First-principles data

At the r²SCAN with half a core hole level, an O atom (neighbours Ga at 1.80 Å (which has 4 O), In at 2.06 Å (5 O), Zn at 2.19 Å (5 O)) in amorphous InGaZnO4 of low density (5.24 g/cm³) (defect-free, quenched sample 5, 1 eV broadening, energy scale calibrated to ZnO's measured peak) (remark: such values missed their lab check; a learned potential made the glass) shows an O K-edge absorption onset at a cross section of 0.25 Mb of 531.40 eV, a centroid energy of the O K-edge absorption spectrum between 528 and 548 eV of 538.78 eV, an O K-edge XAS peak position (1st of 3 peaks) of 533.8 eV, an O K-edge XAS peak position (peak 2 of 3) of 537.7 eV and an oxygen K-edge NEXAFS peak position (3rd peak out of 3) of 543.8 eV.
At the r²SCAN with a full core hole level, an O atom (of a hydroxyl; neighbours Zn at 1.95 Å (which has 4 O), Zn at 1.99 Å (4 O), Zn at 2.04 Å (4 O); H at 1.030 Å; 1.03 Å from the defect) at interstitial H (charge +1; as a hydroxyl; nearest metals Zn at 2.4 Å, Zn at 2.6 Å, Zn at 2.6 Å, Zn at 2.6 Å and Zn at 2.7 Å) in amorphous oxide of In and Zn in the atomic ratio 1:2 (1 eV broadening, energies calibrated against the measured ZnO peak) (remark: such values missed their lab check; a learned potential made the glass; the structure isn't a minimum in HSE06) shows an O K-edge absorption onset at a cross section of 0.25 Mb of 533.47 eV, a centroid energy of the O K-edge absorption spectrum between 528 and 548 eV of 539.93 eV, an O K-edge XAS peak position (1st of 3 peaks) of 535.6 eV, an O K-edge XAS peak position (peak 2 of 3) of 540.3 eV and an oxygen K-edge NEXAFS peak position (3rd peak out of 3) of 543.2 eV.
At the r²SCAN with half a core hole level, an O atom (neighbours Ga at 1.79 Å (which has 4 O), Ga at 1.93 Å (5 O), Zn at 2.00 Å (4 O)) in amorphous oxide of Ga and Zn in the atomic ratio 5:1 (defect-free quenched configuration #8, spectral broadening 1 eV, measured ZnO peak used as the energy calibration standard) (remark: such values missed their lab check; a learned potential made the glass) shows an O K-edge absorption onset at a cross section of 0.25 Mb of 532.50 eV, a centroid energy of the O K-edge absorption spectrum between 528 and 548 eV of 538.96 eV, an O K-edge XAS peak position (1st of 3 peaks) of 534.8 eV, an O K-edge XAS peak position (peak 2 of 3) of 536.7 eV and an oxygen K-edge NEXAFS peak position (3rd peak out of 3) of 540.9 eV.
At the r²SCAN with half a core hole level, a hydroxyl's O at interstitial H (charge +1) in amorphous oxide of Ga and Zn in the atomic ratio 1:5 (remark: such values missed their lab check; a learned potential made the glass; some sites include a lasting rearrangement of the glass) shows a site-averaged O K-edge XANES onset energy (28 sites, 0.25 Mb cross-section criterion, 1 eV broadening, energy scale aligned with the measured ZnO peak) of 533.84 eV, a lowest site-resolved O K-edge NEXAFS onset (28 sites, threshold of 0.25 Mb, spectra broadened by 1 eV and calibrated to the experimental peak of ZnO) of 533.21 eV, a maximum O K-edge absorption onset over 28 sites (cross-section threshold 0.25 Mb, 1 eV broadening, calibrated to the measured ZnO peak) of 534.42 eV, a site-to-site variation in the oxygen K-edge onset (1σ, 28 sites) of 0.29 eV, a site-averaged oxygen K-edge X-ray absorption onset for the 5 atoms bound to 1 gallium and 2 zinc (taken at 0.25 Mb after 1 eV broadening and calibration to the experimental peak of ZnO) of 534.01 eV and an O K-edge XAS onset energy averaged over the 19 sites coordinated by 3 Zn (at a cross section of 0.25 Mb, broadened by 1 eV, aligned to the experimental ZnO peak) of 533.85 eV.